Computed values

| compound | symmetry | theory | remark | top zone-centre optical mode [cm^-1] |
|---|---|---|---|---|
| β-Cu2HgI4 | I-42m | DFT-LDA | without LO-TO splitting | 162 |